Computed values

Task: estimate the HSE result for LaAuZn2Ga (space group Imm2).
Answer: N(E) within ~0.2 eV of E_F 0.487 states/eV per atom

Q: What does GGA-PBEsol give for Ti4GaSi (space group I422)?
A: The N(E) within ~0.2 eV of E_F is 0.891 states/eV per atom, the isotropic shear modulus μ (Hill approximation) is 84.74 GPa, the isotropic Young's modulus in the Voigt–Reuss–Hill (VRH) scheme is 210.5 GPa, the elastic stiffness coefficient c11 is 209.3 GPa, the elastic stiffness coefficient c12 is 102.0 GPa and the elastic stiffness coefficient c13 is 82.44 GPa.

Task: estimate the WC result for Ba2CoAuN (space group P4/mmm).
Answer: N(E) within ~0.2 eV of E_F 0.479 states/eV per atom

Q: What does HSE give for Ti3CuRh2 (space group P4/mmm)?
A: The N(E) within ~0.2 eV of E_F is 0.554 states/eV per atom.

Task: estimate the r²SCAN result for TaIrGa5 (space group P4/mmm) (remark: doubtful).
Answer: N(E) within ~0.2 eV of E_F 0.376 states/eV per atom

Task: estimate the LDA result for ScHfN (space group P-6m2).
Answer: N(E) within ~0.2 eV of E_F 0.368 states/eV per atom

Q: What does LDA give for SrCa (space group R-3m)?
A: The N(E) within ~0.2 eV of E_F is 1.233 states/eV per atom and the average Fermi velocity is 2.291 10⁵ m/s.

Task: estimate the HSE result for HfSn2 (space group I4/mcm).
Answer: N(E) within ~0.2 eV of E_F 0.414 states/eV per atom

Q: What does SCAN give for PdIn (space group P6/mmm)?
A: The N(E) within ~0.2 eV of E_F is 0.382 states/eV per atom.

Task: estimate the MS-PBEl result for CoNiCuAl3 (space group P3m1) (+1.6% biaxial strain in the (11-20) plane, other dimensions held).
Answer: N(E) within ~0.2 eV of E_F 0.417 states/eV per atom

Task: estimate the r²SCAN-L result for Ag2CdPbS2Se2 (space group Fmm2).
Answer: N(E) within ~0.2 eV of E_F 0.158 states/eV per atom

Q: What does r²SCAN give for Ag2GeSn (space group P4/mmm)?
A: The N(E) within ~0.2 eV of E_F is 0.343 states/eV per atom, the Drude plasma energy ħω_p averaged over directions is 8.339 eV, the ħω_p,ab is 8.754 eV, the ħω_p,c is 7.439 eV, the direction-averaged resistivity scaling figure of merit (ρ_0λ) is 9.279 10⁻¹⁶ Ω m² and the in-plane ρ_0 × λ (⊥ c) is 8.393 10⁻¹⁶ Ω m².

Task: estimate the r²SCAN result for Ta4Re (space group R-3m).
Answer: N(E) within ~0.2 eV of E_F 0.834 states/eV per atom

Q: What does HSE give for Pb4Ge3Si3 (space group Imm2)?
A: The N(E) within ~0.2 eV of E_F is 0.101 states/eV per atom.

Q: What does HSE give for Hf2ZrRh (space group P4/mmm)?
A: The N(E) within ~0.2 eV of E_F is 0.732 states/eV per atom.

Task: estimate the HSEsol result for SrCaLi (space group P4/nmm) (remark: doubtful).
Answer: N(E) within ~0.2 eV of E_F 0.852 states/eV per atom